At the r2SCAN molecular dynamics level, the recoil ejection of F from the surface of MgO(100) with each replaced O exchanged for 2 F, 5.7 per nm², starting from the bare surface (fluorine at the very top of the slab, attached through 3 F–Mg bonds, recoiling perpendicularly outward, 0 K, 1.41 nm² cell) (remark: not checked against measurements; the fragment may still share charge with the slab where its flight was stopped; from the kinematics of one elastic head-on hit from behind, so not a sputtering threshold) shows a minimum He projectile energy E_min for the threshold recoil of 17.2 eV, a minimum Ne projectile energy E_min for the threshold recoil of 9.91 eV, a minimum Ar projectile energy E_min for the threshold recoil of 11.3 eV, a minimum Kr projectile energy E_min for the threshold recoil of 16.4 eV, a minimum Xe projectile energy E_min for the threshold recoil of 22.4 eV and a minimum incident electron energy to transfer the threshold recoil energy of 79.6 keV. At the r2SCAN molecular dynamics level, the recoil ejection of W from the surface of initially clean W(110) with 4.7 F atoms added per nm² (kick along the outward normal to W, 10 W-W and 1 W-F bonds to the surface, 1.59 Å below the highest atom, 0.85 nm² cell at 0 K) (remark: this method missed its lab check on differences between elements' cohesive energies; the free atom's calculated spin isn't the real one's; it probably has to squeeze past another atom; from the kinematics of one elastic head-on hit from behind, so not a sputtering threshold) shows a minimum He projectile energy E_min for the threshold recoil of 133 eV, a minimum Ne projectile energy E_min for the threshold recoil of 31.2 eV, a minimum Ar projectile energy E_min for the threshold recoil of 19.0 eV, a minimum Kr projectile energy E_min for the threshold recoil of 12.9 eV, a minimum Xe projectile energy E_min for the threshold recoil of 11.5 eV and a minimum incident electron energy to transfer the threshold recoil energy of 591 keV.